orthorhombic Y5Si2Te2 [Cmce, orthorhombic] by r2SCAN => magnetic moment 0.21 μB per atom
Cu16Zn8Sn7MoS32 [I-4] by HSE06 => calculated band gap 1.42 eV
Sr3Ga3N5 [P-1], (100) surface by r2SCAN => surface energy 0.91 J/m²
orthorhombic Y3RhGa3 [Cmcm, orthorhombic] by r2SCAN => magnetic moment 0.00 μB per atom
orthorhombic ordered CuTe0.25S0.75 [Pmn2_1, orthorhombic] by r2SCAN+rVV10 => shear modulus 16 GPa, Young's modulus 44 GPa
Ba2TeBr2 [Pnma] by r2SCAN+U ΔSCF, scaled to measurement => estimated energy of Ce³⁺'s lowest 4f-5d absorption 2.93 eV
Rb2NaAu2 [C2/c], (11-1) surface by r2SCAN => adsorption energy of OOH by r2SCAN 1.97 eV
monoclinic Gd2ZrO5 [C2/c, monoclinic], (310)-oriented surface by r2SCAN => surface energy 0.98 J/m²
CePd2In [P63/mmc], (11-20) surface by RPBE (remark: on (11−20), next to Ce, In and Pd) => energy of N2's fragments side by side in RPBE -0.49 eV
U2GaAl3 [R-3m], (11-20) surface by r2SCAN => work function 3.88 eV
monoclinic Rb3GeTe3 [C2/c, monoclinic] by r2SCAN+rVV10 => volume 39.7 Å³ per atom
orthorhombic PbMgCdO4 [Imma, orthorhombic] by r2SCAN+rVV10 => density 7.28 g/cm³, energy above competing phases 14 meV/atom, cohesive energy 4.22 eV/atom
monoclinic Gd2HgO4 [C2/m, monoclinic] by r2SCAN+rVV10 => bulk modulus 121 GPa
orthorhombic Hf6Zr3N [Cmc2_1, orthorhombic], (010)-oriented surface by r2SCAN+rVV10 => surface energy 2.21 J/m²
rhombohedral lanthanum iron oxide, (10-14)-oriented surface by r2SCAN+U (remark: with the H2O split) => adsorption energy of H2O on a metal or metalloid ion -1.60 eV, adsorption energy of CO on a metal or metalloid ion less that of H2O 1.29 eV
orthorhombic lanthanum orthochromite (LaCrO3) [Pnma, orthorhombic], (121)-oriented surface by r2SCAN => surface energy 1.47 J/m²